First-principles data

Q: What does DFT (PBEsol) give for Mg4Cd5HgTe10 (C222)?
A: The energy of mixing from Mg2Cd3Te5 and Mg2Hg3Te5 in the I-4m2 structure is 0.945 meV/atom.